Calculated properties

Formula & Symmetry & Case & Method & Remark & Result & experiment \\
\hline
α-B & R-3m & +2.4% biaxial strain in the (11-20) plane, other dimensions held & GLLB-SC & - & theoretical bandgap 1.80 eV & unstrained B (β-rhombohedral, R-3m): band gap = 1.56 eV \\
Sr$_2$Au$_{10}$AlGa & P$\bar{4}$m2 & - & PET-OMat-S (machine-learned potential) & - & volume per atom 20.3 A^3/atom & - \\
La$_3$CdO & Pm$\bar{3}$m & on the lattice of La3ZnO & r2SCAN & - & density of states N(E) averaged over approximately E$_F$ ± 0.2 eV 0.649 states/eV per atom & - \\
Au$_2$WS$_4$ & I$\bar{4}$2m & - & r2SCAN-L & doubtful: it includes the strain energy of another functional's geometry & E$_f$ -0.27 eV atom⁻¹ & - \\
Nb$_3$Ni$_4$ & I4/mmm & - & PBEsol & - & volume per atom 13.5 A^3/atom & - \\
Sn3CuO4 & Amm2 & - & r2SCAN & doubtful: it includes the strain energy of another functional's geometry & E$_f$ -1.14 eV atom⁻¹ & - \\
TeO$_2$ (tellurium(IV) oxide) & P4$_2$/mbc & - & r2SCAN+D3(BJ) & - & absorption edge at α = 10 μm⁻¹ 4.039 eV; spectral reflectance at 589 nm 14.71 %; index of refraction n for 589 nm light 2.244; extinction coefficient at 589 nm 0.000; index of refraction n for 193 nm light 2.038; extinction coefficient at 193 nm 1.566 & TeO2 (phase not stated): refractive index = 2.35 (visible) \\
KInBr3 & R-3 & - & r2SCAN & - & volume per atom 36.3 A^3/atom & - \\
HfRhCoGa & F$\bar{4}$3m & - & PBEsol & without LO-TO splitting & highest Γ-point phonon frequency 194 1/cm & - \\
Ba$_2$WAlO$_6$ & Fm$\bar{3}$m & - & PET-MAD-S 1.6 (machine-learned potential) & - & Voigt–Reuss–Hill shear modulus 105.7 GPa; Young's modulus E in the Hill approximation 264.8 GPa; elastic tensor component C$_{11}$ 284.4 GPa; elastic tensor component C$_{12}$ 125.0 GPa; elastic tensor component C$_{44}$ 127.7 GPa; ν (Hill average) 0.252 & - \\
NbReS$_4$ & R3m & - & optB88-vdW & doubtful: it includes the strain energy of another functional's geometry & E$_f$ -0.94 eV atom⁻¹ & - \\
Ca$_2$Al$_2$O$_5$ (C2A) & Ima2 & at 4 GPa & HSE06 & - & theoretical bandgap 5.43 eV & - \\